20 µm of 3C-Ga3InN4, doped to 2e15 cm⁻³ by Golden-rule ionisation rates on PBE orbitals with energies corrected to HSE06 -> threshold energy for hole-initiated impact ionization 3.21 eV
20 µm of 3C-C, doped to 5e15 cm⁻³ by Golden-rule ionisation rates on PBE orbitals with energies corrected to HSE06 -> threshold energy for hole-initiated impact ionization 7.74 eV
10-µm-thick 2H-AlGaN2 drift layer doped to 2.3 × 10¹⁶ cm⁻³ by Golden-rule ionisation rates on PBE orbitals with energies corrected to HSE06 -> threshold energy for hole-initiated impact ionization 5.57 eV